{"formula": "V3Si", "sg": "P4/mmm", "xc": "DFT (r2SCAN)", "resistivity from phonons at 300 K (in the basal plane) [μΩ cm]": 42.02, "resistivity from phonons at 300 K (along c) [μΩ cm]": 35.01, "electron-phonon coupling constant λ": 0.528, "electrons' mean free path at 300 K [nm]": 3.196, "observed": "V3Si (A15, Pm-3n): resistivity 75 μΩ cm (single crystal, 300 K), electron–phonon coupling constant 1.1; V3Si (cubic, Pm-3n): resistivity 97 μΩ cm"}
{"formula": "Os2B3", "sg": "P63/mmc", "xc": "DFT (PBEsol)", "resistivity from phonons at 300 K (in the basal plane) [μΩ cm]": 9.983, "resistivity from phonons at 300 K (along c) [μΩ cm]": 26.46, "electron-phonon coupling constant λ": 0.337, "electrons' mean free path at 300 K [nm]": 13.54}
{"formula": "Ag5In", "sg": "R32", "xc": "DFT (r2SCAN)", "resistivity from phonons at 300 K (in the basal plane) [μΩ cm]": 5.141, "resistivity from phonons at 300 K (along c) [μΩ cm]": 4.507, "electron-phonon coupling constant λ": 0.220, "electrons' mean free path at 300 K [nm]": 26.03}
{"formula": "Y2PtCu", "sg": "P4/mmm", "xc": "DFT (r2SCAN)", "resistivity from phonons at 300 K (in the basal plane) [μΩ cm]": 21.48, "resistivity from phonons at 300 K (along c) [μΩ cm]": 16.79, "electron-phonon coupling constant λ": 0.588, "electrons' mean free path at 300 K [nm]": 5.393}
{"formula": "BaIrRhC2", "sg": "I-4m2", "xc": "DFT (r2SCAN)", "resistivity from phonons at 300 K (in the basal plane) [μΩ cm]": 34.47, "resistivity from phonons at 300 K (along c) [μΩ cm]": 28.10, "electron-phonon coupling constant λ": 0.264, "electrons' mean free path at 300 K [nm]": 10.66}
{"formula": "Ti2MoC2Si", "sg": "P-6m2", "xc": "DFT (r2SCAN)", "resistivity from phonons at 300 K (in the basal plane) [μΩ cm]": 52.65, "resistivity from phonons at 300 K (along c) [μΩ cm]": 92.17, "electron-phonon coupling constant λ": 1.173, "electrons' mean free path at 300 K [nm]": 3.480}
{"formula": "ordered TaW0.5Mo1.5", "sg": "P4/mmm", "xc": "DFT (r2SCAN)", "resistivity from phonons at 300 K (in the basal plane) [μΩ cm]": 4.245, "resistivity from phonons at 300 K (along c) [μΩ cm]": 4.936, "electron-phonon coupling constant λ": 0.201, "electrons' mean free path at 300 K [nm]": 21.37}
{"formula": "Ta2ZrWC2", "sg": "P3m1", "xc": "DFT (PBEsol)", "remark": "doubtful", "resistivity from phonons at 300 K (in the basal plane) [μΩ cm]": 44.77, "resistivity from phonons at 300 K (along c) [μΩ cm]": 67.95, "electron-phonon coupling constant λ": 0.200, "electrons' mean free path at 300 K [nm]": 9.404}